DFT results

* NbCoB2 [Pnma], (010) surface, 6.3 Å film: r²SCAN+rVV10 density of states within about 0.2 eV of the Fermi level 0.552 states/eV per atom
* O3 Sc2 [R-3c, #167]: DFT (r2SCAN) calculated band gap 4.73 eV [observed: O3 Sc2 (Ia-3): band gap = 6.0 eV (approximate)]